Computed values

Formula & Space group & Case & experimental value & Theory & Remark & Enthalpy of formation [eV/atom] \\
\hline
NiAuCuAl & F$\bar{4}$3m & - & - & PET-OMat-S (machine-learned potential) & - & -0.23 \\
Ge2SSe & Pm & - & - & PET-OMat-S (machine-learned potential) & doubtful: it includes the strain energy of another functional's geometry & -0.23 \\
HfZrTiTe$_{6}$ & P3m1 & - & - & r2SCAN meta-GGA & doubtful: it includes the strain energy of another functional's geometry & -0.91 \\
In$_{5}$GaN$_{6}$ & R3 & - & - & SevenNet-l3i5 (machine-learned potential) & - & -0.03 \\
ZrTaNb$_{4}$N$_{6}$ & C2/m & - & - & vdW-DF2 & doubtful: it includes the strain energy of another functional's geometry & -1.17 \\
BaLaBiH$_{8}$ & C2 & - & - & DFT (PBEsol) & - & -0.15 \\
TaSiC$_{2}$ & P3m1 & P3m1 site ordering, fraction of unlike pairs = 38% & - & DFT (PBEsol) & - & 0.05 \\
FeBi & Cmcm & - & - & DFT (PBEsol) & not the ground state & 0.50 \\
Y$_{5}$Ga$_{2}$N$_{7}$ & R3m & - & - & DFT-LDA & doubtful: it includes the strain energy of another functional's geometry & -1.39 \\
Cu$_{2}$HgSiTe$_{4}$ & Aem2 & - & - & DFT-LDA & - & -0.05 \\
Hf$_{3}$Nb$_{3}$C$_{4}$ & P3m1 & - & - & DFT-LDA & - & -0.58 \\
W$_{3}$NbS$_{7}$Se & P3m1 & - & - & r2SCAN meta-GGA & doubtful: it includes the strain energy of another functional's geometry & -0.91 \\
HfMoO$_{5}$ & C2 & - & - & r2SCAN meta-GGA & doubtful: it includes the strain energy of another functional's geometry & -2.81 \\
Nd$_{2}$MnO$_{4}$ & Fmmm & - & - & DFT (PBEsol) & - & -2.76 \\
CdCrSe$_{2}$ & R3m & - & - & r2SCAN meta-GGA & doubtful: it includes the strain energy of another functional's geometry & -0.58 \\
ScAl$_{3}$N$_{4}$ & Cc & - & - & DFT (PBE) & - & -1.39 \\
TiHfSe$_{4}$ & P$\bar{6}$m2 & - & - & DFT-LDA & doubtful: it includes the strain energy of another functional's geometry & -1.11 \\
TiZrSi$_{4}$ & Amm2 & - & - & r2SCAN meta-GGA & doubtful: it includes the strain energy of another functional's geometry & -0.58 \\
TaVN$_{2}$ & P$\bar{6}$ & - & - & PET-OMat-S (machine-learned potential) & - & -1.06 \\
6H-ZnS & - & P63mc starting geometry (form 2) & ZnS (β, F-43m): formation enthalpy -203 kJ/mol & PET-OMAD-S (machine-learned potential) & - & -0.83 \\
MoReTe4 & Cm & - & - & optB88-vdW & doubtful: it relaxed to a cell whose proportions differ from the given one's by over 8% & 0.02 \\
rock-salt VC & - & - & formation enthalpy -101 kJ/mol (298 K) & DFT (PBE) & - & -0.50 \\
Ag$_{4}$HfS$_{4}$ & I$\bar{4}$2m & - & - & PET-OMAD-S (machine-learned potential) & - & -0.51 \\
LiCa$_{2}$ReO$_{6}$ & Fm$\bar{3}$m & - & - & MACE-MPA-0 (machine-learned potential) & - & -2.38 \\
MgMnSeTe & Pm & - & - & PET-OMat-S (machine-learned potential) & - & -0.60 \\
MoWN2 & P-6 & - & - & SevenNet-l3i5 (machine-learned potential) & - & -0.21 \\
NiCu$_{2}$Al$_{3}$ & P4/mmm & - & - & DFT (PBEsol) & - & -0.37 \\
NbMnC & Pnc2 & - & - & r2SCAN meta-GGA & doubtful: it includes the strain energy of another functional's geometry & -0.22 \\
InGaSeTe & Ima2 & - & - & PET-OMat-S (machine-learned potential) & - & -0.30 \\
chalcopyrite ZnGeSb2 & I-42d & - & - & PET-OMAD-S (machine-learned potential) & - & 0.02 \\
MgSnN$_{2}$ & R3m & - & - & DFT (PBE) & doubtful: it includes the strain energy of another functional's geometry & -0.20 \\
Ga$_{2}$B$_{2}$N$_{3}$P & Cm & - & - & DFT (PBE) & - & -0.33 \\